First-principles data

Compound & System & Theory & Remark & Mean phonon-defect scattering rate at 0.5 THz (force-constant perturbation only) [ns⁻¹] & Mean phonon-defect scattering rate at 1 THz (force-constant perturbation only) [ns⁻¹] & Mean phonon-defect scattering rate at 1.5 THz (force-constant perturbation only) [ns⁻¹] & Mean phonon-defect scattering rate at 2 THz (force-constant perturbation only) [ns⁻¹] & Mean phonon-defect scattering rate at 3 THz (force-constant perturbation only) [ns⁻¹] & Mean phonon-defect scattering rate at 4 THz (force-constant perturbation only) [ns⁻¹] \\
\hline
cubic In₂O₃ & substitutional Y on the In site (Y_In), In site with C2 symmetry, charge state +2, free-carrier scattering neglected, defect concentration 1 × 10²⁰ cm⁻³ & r²SCAN + T-matrix and Boltzmann transport & this method missed its lab check on dopants that give free carriers; the defect's scattering is probably a little low & 0.10 & 1.6 & 8.7 & 32 & 78 & 79 \\